DFT results

[the spin-polarised Bethe-Salpeter equation (on G0W0's levels from HSE06)] chromium(II) orthosilicate (space group Fddd): energy of the lowest d-d exciton by the Bethe-Salpeter equation = 1.49 eV